{"compound": "hydrogen-passivated silicon (001) surface with 2×1 periodicity", "system": "reaction GeCl4(g) + H* → GeCl3* + HCl(g) (exchange with a surface group; the two bonds swap partners) at a surface Si atom, 2.36 nm² cell", "method": "ωB97M-V//r2SCAN+rVV10 with a CCSD(T) cluster correction", "remark": "not checked against measurements", "ΔE_ads before reaction (negative if bound) [eV]": -0.41, "E(separated products) − E(separated reactants) [eV]": -0.35, "reaction energy ΔE, separated reactants → adsorbed products (before desorption) [eV]": -0.49, "desorption energy of the volatile product [eV]": 0.14}
{"compound": "OH-terminated α-quartz SiO2(0001) (9.7 geminal silanols/nm²)", "system": "etch step (*O)SiF3 + CF2(g) → SiF3-CF2-*O (CF2 inserting into the Si-O back bond; once the site has reacted with 1 HF), 1.44 nm² cell", "method": "HSE06-D3(BJ)//r2SCAN+rVV10", "remark": "not checked against measurements", "adsorption energy of the reactant in the initial state, negative when bound [eV]": -0.36, "reaction energy relative to the separated reactants [eV]": -0.58}
{"compound": "Cl-passivated Si(001)-(2×1) with one Ge atom immediately below the reaction site", "system": "reaction SiH4(g) + Cl* → H* + SiH3Cl(g) (exchange with a surface group; the two bonds swap partners) at a surface Si atom, 2.36 nm² cell", "method": "RPBE//r2SCAN+rVV10", "remark": "not checked against measurements", "ΔE_ads before reaction (negative if bound) [eV]": 0.08, "E(separated products) − E(separated reactants) [eV]": -0.17, "reaction energy ΔE, separated reactants → adsorbed products (before desorption) [eV]": 0.86}